Simulation summary

According to r2SCAN meta-GGA, Na2Mg3Pb2 (space group Ibam) has a cell volume per atom of 25.8 Å3/atom.
At the r2SCAN+rVV10 level, MgMn₄Te₅ (space group No. 139) shows a density of 5.19 g/cm³, a ΔE vs. competing phases of 78 meV/atom and an atomisation energy per atom of 3.40 eV per atom.